Calculations on WTa3 [Cm] with r²SCAN yield a shear modulus μ of 67.7 GPa, an elastic modulus (E) of 185 GPa, a Poisson's ratio σ of 0.36, a calculated density of 17.3 g cm⁻³, a hydrostatic bulk modulus of 226 GPa and a universal anisotropic index of 0.00. Calculations on Cu3Pd4Fe [P4/mmm] with r²SCAN yield a DOS at EF of 0.27 per eV per atom. With r²SCAN, we obtain for CsH3Se2O8 [P21/c] a V/N of 15.2 Å³ per atom. With r²SCAN+rVV10, we obtain for InMgAg2Se4 [I-4] a plasma frequency of 2.04 eV, a root-mean-square Fermi velocity of 2.27 ×10⁵ m/s, a ρλ of 29.9 ×10⁻¹⁶ Ω m², a lowest free-carrier plasma energy of 2.01 eV, a highest plasma frequency ωp in any direction of 2.10 eV and a ρ × λ (best axis) of 28.7 ×10⁻¹⁶ Ω m². With r²SCAN+rVV10, we obtain for AlSe (aluminum monoselenide) [P63/mmc] an average Bader charge of Se of -1.49 e. With r²SCAN+U, we obtain for BaCu2Ge3O9·H2O [Cmcm] a m(Cu) of 0.71 μ_B. Calculations on VHfB4 [P6/mmm] with r²SCAN yield an average Bader charge of Hf of 1.65 e, an average Bader charge of V of 1.33 e and an average Bader charge of B of -0.74 e. Calculations on Zn4MgSc2Ca [R-3m] with r²SCAN yield a mean Ca Bader volume of 13.2 Å^3, a mean Sc Bader volume of 13.3 Å^3, a mean Mg Bader volume of 6.5 Å^3 and a mean Zn Bader volume of 27.1 Å^3. Calculations on C11H9BrN4S [Pc] with r²SCAN+rVV10 yield a number of electrons in occupied 3p states per S atom of 3.9, an occupied S 3p band center relative to the valence band maximum of -2.94 eV, a number of electrons in occupied 4p states per Br atom of 5.0 and an occupied Br 4p band center relative to the valence band maximum of -2.82 eV. With r²SCAN, we obtain for AlNi3Hf2 [P63/mmc] a magnitude of the Ni quadrupole coupling constant of 0.719 MHz, a highest nuclear quadrupole resonance frequency of nickel of 0.368 MHz, a main component Vzz of the EFG tensor at Al of -0.41 ×10²¹ V/m², an asymmetry parameter η of the Al EFG tensor of 0.00, a magnitude of the Al quadrupole coupling constant of 1.44 MHz and a highest nuclear quadrupole resonance frequency of aluminum of 0.432 MHz. Calculations on I2O5 (iodine(V) oxide) [P21/c] with r²SCAN yield a mh at 4° to the (100) plane normal of 2.6 m_0, an effective mass of holes in the b direction of 5.2 m_0 and a hole eff. mass (4° from c) of 12 m_0. With r²SCAN, we obtain for Pd2BaSb2 [P4/nmm] an average Bader charge of Ba of 1.30 e, an average Bader charge of Pd of -0.59 e and an average Bader charge of Sb of -0.06 e.